When TaNiRh [C2] is calculated with DFT (r2SCAN) (remark: doubtful: the cell and its end members may not have kept one structure), the mixing enthalpy with respect to Immm TaRh₂ and Immm TaNi₂ is -45.64 meV/atom.